DFT results

compound, space group, functional, volume [Å³ per atom]
K2CaPbBr6, "R3, #146", r2SCAN meta-GGA, 36.7
Y2InCu3O6, "C2/m, #12", r2SCAN meta-GGA, 14.8